Calculated properties

r2SCANh gives a Fe-for-Si substitution (Fe_{Si}) in Si2CN4 (space group Pc, #7) (site fraction 1/8) a theoretical gap between filled and empty levels of 0.642 eV, a net spin moment of the cell of 4 μB and a largest spin moment on one atom of 3.895 μB.
r2SCAN+D3(BJ)-ATM predicts that a neutral vacancy on the As sublattice (V_{As}) (site 5 of 8) in InGa5Al2As8 (space group R3m, #160) (48-atom supercell) has a theoretical gap between filled and empty levels of 0.000 eV.